Simulation summary

At the DFT (r2SCAN) level, calcium tetraborate (CaB4O7) (Cmcm, No. 63) shows an average electron effective mass of 0.78 mₑ.

According to DFT (r2SCAN), CsF6LaPb (P321, No. 150) (ordered P3 structure with 40% unlike-atom pairs) has an average electron effective mass of 0.80 mₑ.

At the r2SCAN+rVV10 level, C7H4Br2Se (P21/m, No. 11) shows an average electron effective mass of 1.32 mₑ.

At the LMBJ level, Au2BiK4P (Amm2, No. 38) (uniaxial strain ∥ [100]: -2%) shows an average electron effective mass of 0.42 mₑ.